DFT results

At the r2SCAN level, Sn substituting for Zn (SnZn) in wurtzite ZnO (total magnetic moment 0 μB for q = +2 and 1 μB for q = +1) (remark: one charge would lose its carrier to a band; depends on the cell's size; this method missed its lab check) shows a (2+/+) CTL above the VBM of 1.27 eV and a (2+/+) CTL below the CBM of -0.01 eV.

According to r2SCAN, a H–Be defect pair (H_i–Be_Al) in w-AlN (q = 0) (remark: such values missed their lab check, which had only other elements) has a mean initial-state Al 2p binding energy shift of 3 atoms at 3.0 Å from the defect centre, relative to the pristine crystal of 0.03 eV, a mean initial-state Al 2p binding energy shift of 3 atoms at 3.1 Å from the defect centre, relative to the pristine crystal of -0.03 eV, a mean initial-state Al 2p binding energy shift of 3 atoms at 3.3 Å from the defect centre, relative to the pristine crystal of -0.05 eV and an Al 2p XPS binding energy shift from the pristine host (initial-state approximation, one atom 5.2 Å away from the defect center) of 0.08 eV.